Calculated properties

Ba2La2NiTe2O12 (R-3); DD-RSH-CAM; theoretical largest eigenvalue gap in the neighborhood of the Fermi level 5.953 eV; theoretical HOMO-LUMO energy gap ΔE<sub>HL</sub> 5.953 eV; maximum local spin moment 1.860 Bohr magnetons
rhombohedral AgNa<sub>4</sub>I<sub>5</sub> (R-3m, no. 166), neutral iodine vacancy (site 2 of 3), 30-site supercell; WC (remark: doubtful: the moment doesn't fit the electron count, so bands are partly filled on this k-mesh); theoretical largest eigenvalue gap in the neighborhood of the Fermi level 1.839 eV; theoretical HOMO-LUMO energy gap ΔE<sub>HL</sub> 0.000 eV
chalcopyrite cadmium germanium diarsenide (I-42d, no. 122), germanium-site iridium, on 1 of 8 sublattice sites; HSE06; theoretical largest eigenvalue gap in the neighborhood of the Fermi level 0.558 eV; theoretical HOMO-LUMO energy gap ΔE<sub>HL</sub> 0.000 eV; vs lab value: undoped CdGeAs2 (I-42d): band gap 0.53 eV (0 K)
Cd8S7Se (P3m1), neutral S vacancy (site 5 of 7), 48-atom cell; mBJ; theoretical largest eigenvalue gap in the neighborhood of the Fermi level 2.207 eV; theoretical HOMO-LUMO energy gap ΔE<sub>HL</sub> 2.207 eV